DFT-r2SCAN gives Ca2 Mg1 Sn8 in P4/mmm, no. 123 an interband ε2 (3 eV) of 6.7 and an interband ε2 (5 eV) of 5.0.
DFT-r2SCAN gives Y2In in P63/mmc an interband ε2 (3 eV) of 11 and an interband ε2 (5 eV) of 5.8.
DFT-r2SCAN predicts that ScHf4N5 in I4/m has an interband ε2 (0.5 eV) of 74, an interband ε2 (0.75 eV) of 14, an interband ε2 (1 eV) of 5.0, an interband ε2 (1.25 eV) of 2.3, an interband ε2 (1.5 eV) of 1.3 and an interband ε2 (2 eV) of 0.55.
DFT-r2SCAN predicts that Nb3Ru4Ga in R-3m has an interband ε2 (0.5 eV) of 74, an interband ε2 (0.75 eV) of 39, an interband ε2 (1 eV) of 30, an interband ε2 (1.25 eV) of 30, an interband ε2 (1.5 eV) of 32 and an interband ε2 (2 eV) of 34.
DFT-r2SCAN predicts that B2 La1 N1 Rh2 in I4/mmm, no. 139 has an interband ε2 (3 eV) of 19 and an interband ε2 (5 eV) of 5.8.
DFT-r2SCAN gives Sc1 Zr2 in P6/mmm, no. 191 an interband ε2 (0.5 eV) of 58, an interband ε2 (0.75 eV) of 40, an interband ε2 (1 eV) of 27, an interband ε2 (1.25 eV) of 22, an interband ε2 (1.5 eV) of 24 and an interband ε2 (2 eV) of 22.
DFT-r2SCAN predicts that Au4 Ge1 La2 Si3 in P4̄m2, no. 115 has an interband ε2 (3 eV) of 14 and an interband ε2 (5 eV) of 7.1.
DFT-r2SCAN gives Mg1 Si3 Sr2 Zn4 in P4̄m2, no. 115 an interband ε2 (3 eV) of 19 and an interband ε2 (5 eV) of 6.2.
DFT-r2SCAN gives C2 S1 Te1 Y4 in P6̄m2, no. 187 an interband ε2 (0.5 eV) of 2.2, an interband ε2 (0.75 eV) of 2.5, an interband ε2 (1 eV) of 5.0, an interband ε2 (1.25 eV) of 6.6, an interband ε2 (1.5 eV) of 6.6 and an interband ε2 (2 eV) of 6.2.
r2SCAN+rVV10 gives Ba4 N1 Te2 in I4/mmm, no. 139 an interband ε2 (3 eV) of 2.3 and an interband ε2 (5 eV) of 5.9.
DFT-r2SCAN gives In1 P2 S3 Y6 in C2/m, no. 12 an interband ε2 (3 eV) of 6.8 and an interband ε2 (5 eV) of 6.8.
DFT-r2SCAN predicts that La3Ag2Zn2Si4 in Immm has an interband ε2 (0.5 eV) of 44, an interband ε2 (0.75 eV) of 26, an interband ε2 (1 eV) of 23, an interband ε2 (1.25 eV) of 20, an interband ε2 (1.5 eV) of 16 and an interband ε2 (2 eV) of 16.
DFT-r2SCAN predicts that Sc8Ru2Al in Imm2 has an interband ε2 (3 eV) of 15 and an interband ε2 (5 eV) of 6.5.
DFT-r2SCAN gives Ga4 In1 Pd1 in I4/mcm, no. 140 an interband ε2 (3 eV) of 16 and an interband ε2 (5 eV) of 5.1.
DFT-r2SCAN predicts that Hf2Au6Ga in C2/m has an interband ε2 (3 eV) of 15 and an interband ε2 (5 eV) of 9.5.
DFT-r2SCAN predicts that Al1 Co1 Mg1 Rh1 in F4̄3m, no. 216 has an interband ε2 (0.5 eV) of 30, an interband ε2 (0.75 eV) of 29, an interband ε2 (1 eV) of 28, an interband ε2 (1.25 eV) of 31, an interband ε2 (1.5 eV) of 30 and an interband ε2 (2 eV) of 24.